{"formula": "orthorhombic Sb2Se3", "case": "-1% biaxial strain in the (010) plane", "xc": "rVV10", "mean in-plane stress, positive in tension [GPa]": -0.485}
{"formula": "Sr2TaNO3", "sg": "No. 63", "case": "-2.4% biaxial strain in the (010) plane", "xc": "DFT-PBEsol", "mean in-plane stress, positive in tension [GPa]": -6.801}
{"formula": "Zn2Ga3AlO8", "sg": "R-3m", "case": "+3% biaxial strain in the (0001) plane", "xc": "DFT-r2SCAN", "mean in-plane stress, positive in tension [GPa]": 11.31}
{"formula": "GeAs2Te4", "sg": "No. 166", "case": "+2.4% biaxial strain in the (0001) plane", "xc": "r2SCAN+rVV10", "mean in-plane stress, positive in tension [GPa]": 2.125}
{"formula": "Ba3Sc4O9", "sg": "No. 148", "case": "+3% biaxial strain in the (11-20) plane", "xc": "DFT-PBEsol", "mean in-plane stress, positive in tension [GPa]": 7.361}
{"formula": "Ge5SnS5Te", "sg": "No. 156", "case": "-3.6% biaxial strain in the (0001) plane", "xc": "DFT (LDA)", "mean in-plane stress, positive in tension [GPa]": -2.151}
{"formula": "SrV2O6", "sg": "No. 12", "case": "+2.4% biaxial strain in the (010) plane", "xc": "DFT-PBEsol", "remark": "doubtful: two programs disagree under PBEsol", "mean in-plane stress, positive in tension [GPa]": 1.804}
{"formula": "SiGeO4", "sg": "No. 9", "case": "+0.8% biaxial strain in the (001) plane", "xc": "rigid-ion Morse (force field)", "remark": "doubtful", "mean in-plane stress, positive in tension [GPa]": 1.756}